First-principles data

Crystal; Space group; System; Method; c44 [GPa]; Poisson's ratio (Voigt–Reuss–Hill average); Longitudinal wave velocity of the polycrystalline aggregate [km/s]; Transverse sound velocity v_t of the polycrystalline aggregate [km/s]; Debye temperature Θ_D from the average sound velocity [K]
Cu3Au-type Ir3Ti; -; under an applied pressure of 2 GPa; GGA-PBEsol; 260.1; 0.262; 5.660; 3.215; 441.4
CdSc2O4; Fd-3m; at 4 GPa; GGA-PBEsol; 75.53; 0.354; 6.986; 3.317; 477.3
TiMgTe2; P6_3/mmc, hexagonal; -; PET-OMat-S (machine-learned potential); 38.44; 0.269; 4.241; 2.386; 273.5
Co4PtFeMn4; P4mm, tetragonal; -; MACE-MPA-0 (machine-learned potential); 135.7; 0.286; 5.195; 2.845; 410.0